DFT results

crystal, space group, case, method, remark, result
Ge2Si3C3, Amm2, "neutral Si monovacancy (3-fold site), 32-atom simulation cell", PBEsol, -, density of states within about 0.4 eV of the Fermi energy 0.118 states/eV per atom
Au4InBi, Cmcm, "Pb incorporated on the In sublattice, doped with 25% lead", r2SCAN-L, doubtful, density of states within about 0.4 eV of the Fermi energy 0.335 states/eV per atom
Mo5Al, C2/m, -, PBEsol, -, density of states within about 0.4 eV of the Fermi energy 0.625 states/eV per atom; G_VRH 109.4 GPa; aggregate Young's modulus Y (VRH) 285.1 GPa; Poisson's ratio (Voigt–Reuss–Hill average) 0.303; polycrystalline longitudinal sound velocity 6.469 km/s; isotropic aggregate V_S 3.442 km/s
CaY2Te3, P-3m1, "Se incorporated on the Te sublattice (next to 3 Ca and 3 Y), 1/27 substitution", r2SCAN, -, density of states within about 0.4 eV of the Fermi energy 0.383 states/eV per atom